DFT results

interstitial Ru in amorphous Sc2O3, charge +1, Fermi level at mid-gap, mean over cells' lowest sites
functional: PBEsol on r²SCAN geometries
remark: not checked against measurements; a learned potential made the glass
solution energy referenced to bulk Ru: 2.74 eV
solution energy relative to a free ruthenium atom: -5.03 eV

amorphous Ga-Zn-O with Ga:Zn = 1:2, O atom (bonded to 2 Ga and 1 Zn at 1.83 to 2.00 Å) (the higher in coupling of 2 such), defect-free, quenched sample 4
functional: r²SCAN with semicore states
remark: such values missed their lab check; a learned potential made the glass
¹⁷O quadrupolar coupling constant C_Q: 5.40 MHz

gas-phase reaction of the iridium amidinate complex Ir(Me-amd)(CO)2 with atomic chlorine to form Ir(CH3NC(CH3)NCH2)(CO)2 and HCl, Me-amd: N,N'-dimethylacetamidinate
functional: PBE0-D3(BJ)//ωB97X-D3(BJ)
remark: the same calculation in ωB97M-V missed its lab check on transition metals' reaction enthalpies
ΔH of reaction at 298 K: -69.6 kJ mol⁻¹

orthorhombic GeAsSe (#52), P in an interstitial position
functional: r²SCAN+rVV10 with HSE06 band edges
remark: a lower state may be missing; the guest may have taken a host atom's site
transition level ε(2+/+) measured from the VBM: 0.47 eV
transition level ε(2+/+) measured down from the CBM: 1.80 eV

CH2CHCH on NiSi2(111) with Si termination and an O precoverage of 7.8 per nm², 1.15 nm² cell
functional: RPBE//rev-vdW-DF2
remark: the same calculation in rev-vdW-DF2 missed its lab check on clean surfaces; the surface itself rearranges; the layer rearranges into a lower form than its reference; the layer has a lower arrangement that the search missed; the search may have missed a lower arrangement of the layer; may include a further rebuilding of the surface
E_f (vs. CH4(g), H2(g)): 4.95 eV
ΔΔE_ads vs. clean surface (positive = weaker binding): 1.39 eV

SiO2 film on the Si(001) substrate, Si dangling bond (backed by three Si, a model of the Pb1 centre) with As in place of the Si (charge 0; 0.5 Å into the Si from the interface; nearest its centre are As at 0.0 Å, Si at 2.4 Å and Si at 2.4 Å) in a stack
functional: PBEsol on HSE06 geometries
remark: atoms' shifts narrowly missed their lab check; one small model of the interface
initial-state O 1s binding energy shift due to the defect, for a single atom 3.6 Å from the defect centre: -0.02 eV
initial-state O 1s binding energy shift due to the defect, for a single atom 3.7 Å from the defect centre: -0.01 eV
defect-induced initial-state Si 2p binding-energy shift averaged over 2 atoms 3.8 Å from the defect center: -0.02 eV
defect-induced initial-state Si 2p binding-energy shift averaged over 3 atoms 3.9 Å from the defect center: -0.01 eV
initial-state Si 2p binding energy shift due to the defect, for a single atom 4.0 Å from the defect centre: 0.02 eV
initial-state Si 2p binding energy shift due to the defect, for a single atom 4.1 Å from the defect centre: 0.03 eV

AlHCl* → AlCl* + H* on Al/Cu-terminated θ-CuAl2(101)
functional: r²SCAN+rVV10//rev-vdW-DF2
remark: the same calculation in rev-vdW-DF2 missed its lab check
E_TS − E_IS, with the adsorbed reactant as initial state: 0.24 eV

amorphous Ga2O3 (a-Ga2O3), Ga atom (bonded to 5 O at 1.86 to 2.04 Å), defect-free, quenched sample 7
functional: r²SCAN with semicore states
remark: such values missed their lab check; a learned potential made the glass
C_Q (e²qQ/h) of ⁷¹Ga: -29.4 MHz